DFT results

According to PBEsol, the (11-20) surface of CuPt-ordered InAlP2 (R3m) (8.0 Å film) has a calculated bandgap of 1.37 eV. Measurements on Al0.5In0.5P (alloy, F-43m) find a smallest direct gap of 2.61 eV (film, 6e+17 carriers per cm³, p-type cladding layer in laser structure, photoreflectance).